| Formula | Space group | Method | Result |
|---|---|---|---|
| CoMoSe4 | P2/c | r²SCAN | minimum optical phonon frequency ω_min at the Γ point (imaginary modes negative) 88.33 cm-1 |
| tetragonal ZrTiIr4Cu2 | P4/mmm | r²SCAN | mean density of states in a window of roughly ±0.4 eV centred on E_F 0.715 states/eV per atom |